Computed values

[r2SCAN+SOC] tetragonal MgO₂Zn (I4̄2d), holes: Seebeck coefficient at 900 K (doping 1e+18 per cm³) = 879 μV/K, Seebeck coefficient at 900 K (doping 1e+19 per cm³) = 681 μV/K, Seebeck coefficient at 900 K (doping 1e+20 per cm³) = 483 μV/K, Seebeck coefficient at 900 K (doping 1e+21 per cm³) = 287 μV/K
[DFT (r2SCAN)] monoclinic AgHfO₇Si₂ (C2): vibrational free energy (50 K) = 82 meV/atom, vibrational free energy (100 K) = 80 meV/atom, vibrational free energy (200 K) = 70 meV/atom, vibrational free energy (298 K) = 54 meV/atom, vibrational free energy (600 K) = -28 meV/atom, vibrational free energy (1000 K) = -189 meV/atom
[DFT (r2SCAN)] CaMgGe2O6 (C2/c): highest phonon frequency = 912 cm-1, highest longitudinal phonon frequency at gamma = 912 cm-1, mean phonon frequency = 392 cm-1, Debye temperature of the mean phonon frequency = 753 K, widest phonon gap = 83 cm-1, zero point energy = 73.0 meV/atom
[r2SCAN and HSE06] monoclinic AgBi₂F₈ (C2/m): strongest infrared line = 104 cm-1, strongest infrared line's intensity = 1024 km/mol, total infrared intensity = 4148 km/mol, highest polar longitudinal frequency = 449 cm-1
[r2SCAN+SOC] pyrargyrite Ag₃S₃Sb (R3c) (remark: The undoped crystal's own electrons and holes change the coefficient by 10 μV/K or more up to 10¹⁸ per cm³ at 900 K, and the second set's often at heavier doping and lower temperature too. Those values hang on the gap, and on giving electrons and holes the same relaxation time. r2SCAN usually makes a gap too narrow. HSE06 gives these bands a gap of 1.44 eV): undoped conductivity over relaxation time (600 K) = 0.00058 ×10¹⁸ per Ω m s, undoped conductivity over relaxation time (900 K) = 0.022 ×10¹⁸ per Ω m s
[DFT (r2SCAN)] rhombohedral LuO₂Rb (R3̄m), at 600 kelvin: cubic forces at classical thermal displacements percent of harmonic = 25, four phonon percent of heat carrying phonons scattering = 21, tunnelling percent of conductivity = 6
[r2SCAN+rVV10] hexagonal Cs₂Ni₃S₄ (P6₃/mmc) (remark: without LO-TO splitting): highest zone-center phonon frequency = 381 cm⁻¹
[r2SCAN+rVV10] trigonal Bi₂Se₃ (P3̄m1), at 300 kelvin: cubic forces at classical thermal displacements percent of harmonic = 21, four phonon percent of heat carrying phonons scattering = 7, tunnelling percent of conductivity = 6
[DFT (r2SCAN)] tetragonal As₂CuGa₃Se₂ (P4̄m2): vibrational free energy (50 K) = 31 meV/atom, vibrational free energy (100 K) = 26 meV/atom, vibrational free energy (200 K) = 7 meV/atom, vibrational free energy (298 K) = -24 meV/atom, vibrational free energy (600 K) = -160 meV/atom, vibrational free energy (1000 K) = -400 meV/atom
[DFT (r2SCAN)] orthorhombic Ca₂O₄Sn (Pbam), Sn 3d core-level photoemission, reference: white tin, in space group 141: binding energy from the valence band top = 484.00 eV, binding energy shift = -0.90 eV, initial state part of the shift = -2.74 eV, screening part of the shift = 1.85 eV
[DFT (r2SCAN)] orthorhombic AgMnSe₄Sn (Imma), at 300 kelvin: cubic forces at classical thermal displacements percent of harmonic = 23, four phonon percent of heat carrying phonons scattering = 10, tunnelling percent of conductivity = 9
[HSE06+SOC] monoclinic OSSb₂Se (C2/m): undoped Seebeck coefficient with scattering by density of states (900 K) = -845 μV/K